First-principles data

* ZrTa in P4/nmm, on the lattice of ZrMo: PBEsol ρ(300 K) 29 μΩ cm